Simulation summary

Task: estimate the r2SCAN+rVV10 result for one S atom on free-standing monolayer h-BN with a four-atom hole (one B and its three neighbours) (where it lands) (remark: bonds of the sheet break open).
Answer: calculated gap between the filled and empty levels at Γ (in a periodic sheet of 68 atoms) 3.70 eV